r²SCAN molecular dynamics run on Si0.5Ge0.5(100)-(2×1), with one H on each dimer atom, then modified (H replaced by Cl: 3.3 per nm²), recoil ejection of SiCl from the surface, kick along the outward normal to the group SiCl as a whole, which has 2 Si-Si and 1 Si-Ge bonds to the surface and whose Si lies 2.00 Å below the highest atom, 1.22 nm² cell at 0 K, one trajectory after a recoil of 9.558 eV finished: normal kinetic energy of SiCl at 9.69 fs = 8.62 eV, normal kinetic energy of SiCl at 20.1 fs = 6.60 eV, normal kinetic energy of SiCl at 33.47 fs = 4.33 eV, normal kinetic energy of SiCl at 48.68 fs = 3.08 eV, normal kinetic energy of SiCl at 64.08 fs = 2.38 eV, normal kinetic energy of SiCl at 86.08 fs = 1.67 eV